Calculated properties

## methylated a-SiO2 slab modeling SiOCH, bearing 2.8 Si-CH3 groups and 1.4 OH groups per nm², reaction Ru(tmm)(CO)3 → Ru(tmm)(CO)2* + CO (Ru(tmm)(CO)3 = tricarbonyl(trimethylenemethane)ruthenium) at a full inhibitor layer of (3-aminopropyl)triethoxysilane (bound by APTES + H* → SiC7H18NO2* + C2H6O; 0.7 per nm²), 1.45 nm² slab cell, gas phase at 10 Pa
transition-state theory on r²SCAN+rVV10 results
remark: not checked against measurements; one patch of a glass that a learned potential made; the slab may have a lower form; with estimated vibrations
log10 of the prefactor of the reaction from the adsorbed state in s⁻¹ at 250 °C: 13.1
log10 of the rate constant from the adsorbed state in s⁻¹ at 250 °C: -5.5

## hydroxylated (-111) surface of monoclinic HfO2 with terminal and bridging OH coverages of 2.3 and 2.3 nm⁻², respectively, reaction [C6H5N]H* + Hf(NMe2)4 → [C6H5N]Hf(NMe2)3* + HNMe2 (Hf(NMe2)4 = tetrakis(dimethylamido)hafnium) at a full inhibitor layer of aniline (bound by aniline + OH* → C6H6N* + H2O; 4.6 per nm²), less one molecule per cell,, 1.31 nm² slab cell, gas phase at 10 Pa
transition-state theory on r²SCAN+rVV10 results
remark: not checked against measurements; from a constrained structure, not a true saddle; with estimated vibrations
log10 of the prefactor of the reaction from the adsorbed state in s⁻¹ at 250 °C: 6.5
log10 of the rate constant from the adsorbed state in s⁻¹ at 250 °C: -30.9

## bare Ru(0001), reaction [C2H5O]* + Ru(EtCp)(dmpd) → dmpd* + [C2H5O]Ru(EtCp) (Ru(EtCp)(dmpd) = (2,4-dimethylpentadienyl)(ethylcyclopentadienyl)ruthenium) at a full inhibitor layer of ethanol (bound by EtOH → C2H5O* + ½ H2; 5.7 per nm²), 1.57 nm² cell
optB88-vdW//r²SCAN+rVV10 results
remark: not checked against measurements; a higher saddle may lie on the way; an inhibitor lifts off the surface, over an unknown barrier; from a constrained structure, not a true saddle
E_TS relative to the separated reactants: 2.00 eV
E_TS − E_IS, with the adsorbed state as initial state (IS): 2.77 eV

## bare Cu(111) slab, reaction HfCp2Me2 → HfC11H13* + CH3* (HfCp2Me2 = bis(cyclopentadienyl)dimethylhafnium) at a full inhibitor layer of pyridine (bound by pyridine → C5H4N* + ½ H2; 4.7 per nm²), less one molecule per cell,, lateral cell area: 1.48 nm²
r²SCAN+rVV10 results
remark: not checked against measurements; a surface atom is drawn up, over an unknown barrier; from a constrained structure, not a true saddle
E_TS relative to the separated reactants: 3.08 eV
E_TS − E_IS, with the adsorbed state as initial state (IS): 3.80 eV
change in transition-state energy due to the inhibitor (inhibited − uninhibited, most favorable site on each): 3.41 eV

## bare TiN(100), reaction Si2Cl6 → Si(SiCl3)Cl2* + Cl* at a full inhibitor layer of butanethiol (bound by BuSH → C4H9S* + ½ H2; 5.6 per nm²), 1.78 nm² cell, gas at 10 Pa
transition-state theory on rev-vdW-DF2//r²SCAN+rVV10 results
remark: not checked against measurements; from a constrained structure, not a true saddle; the reference layer relaxed to a lower form; with estimated vibrations
log10 of the rate constant from the adsorbed state in s⁻¹ at 400 °C: -16.5

## amorphous Al2O3 with 7.2 OH per 100 Å² of surface, reaction O-H* + Ru(dmpd)2 → O-Ru(dmpd)* + Hdmpd (Ru(dmpd)2 = bis(2,4-dimethylpentadienyl)ruthenium), lateral cell area: 2.22 nm²
ωB97M-V//r²SCAN+rVV10 results
remark: r2SCAN+rVV10 missed its lab check on barriers; a lower path may exist; one patch of a glass that a learned potential made; the saddle may be that of another motion; the slab has a lower form
E_TS − E_IS, with the adsorbed state as initial state (IS): 1.31 eV
E_TS relative to the separated reactants: 0.08 eV

## bare W(110) slab, reaction Al(iBu)3 → Al(iBu)2* + iBu* (Al(iBu)3 = triisobutylaluminium) at a full inhibitor layer of (dimethylamino)trimethylsilane (bound by SiMe3(NMe2) → SiC5H14N* + ½ H2; 2.0 per nm²), less one molecule per cell,, 1.48 nm² slab cell, gas phase at 10 Pa
transition-state theory on rev-vdW-DF2//r²SCAN+rVV10 results
remark: not checked against measurements; from a constrained structure, not a true saddle; with estimated vibrations
Arrhenius activation energy of the reaction from the adsorbed state at 250 °C: 0.07 eV
log10 of the rate constant from the adsorbed state in s⁻¹ at 250 °C: 12.4
base-10 logarithm of the reverse rate coefficient in s⁻¹ at 250 °C: 11.4
log₁₀ of the forward reaction rate per surface site (s⁻¹) at 250 °C, back reaction ignored: 4.2

## H-covered Si0.5Ge0.5(100)-(2×1) in which both atoms of every dimer carry one H each, reaction Ge-H* + Ru(tmm)(CO)3 → Ge-Ru(CO)3(tmm·H)* (Ru(tmm)(CO)3 = tricarbonyl(trimethylenemethane)ruthenium), 1.22 nm² slab cell, gas phase at 10 Pa
transition-state theory on HSE06-D3(BJ)//r²SCAN+rVV10 results
remark: r2SCAN+rVV10 missed its lab check on sticking probabilities; a higher saddle may lie on the way; an unconfirmed saddle; from a constrained structure, not a true saddle; one random arrangement of the alloy
log10 of the net rate per site in s⁻¹ at 250 °C, ignoring competing reactions: -10.2
log10 of the net rate per site in s⁻¹ at 350 °C, ignoring competing reactions: -8.4
log10 of the net rate per site in s⁻¹ at 450 °C, ignoring competing reactions: -7.2